Simulation summary

* (10-13) MoTaAs2 surface (space group P-6m2, No. 187): r2SCAN surface energy 1.78 J m-2